DFT results

Cd<sub>2</sub>Y<sub>2</sub>RbKAs<sub>4</sub> (Cm) was studied in DFT (PBEsol), where its average distance from Rb to its 17 nearest neighbors equals 3.752 Å and its average distance from K to its 17 nearest neighbors equals 3.736 Å.